Simulation summary

1. amorphous InGaZnO4 generated with a cooling rate of 3 K/ps, O atom (bonded to 2 Ga and 2 Zn; 3.27 Å from the defect) at an O vacancy holding one H (charge -1; as H on metal; the missing O was bonded to 2 In, 1 Ga and 1 Zn; nearest metals In at 1.3 Å, In at 2.1 Å, Ga at 2.3 Å, Zn at 2.7 Å and Ga at 3.4 Å): LAK on r2SCAN geometries (remark: such values missed their lab check; a learned potential made the glass; metals trap two of the electrons, and in HSE06 such forms are almost never as stable as charge +1) quadrupole coupling C_Q of ¹⁷O 2.52 MHz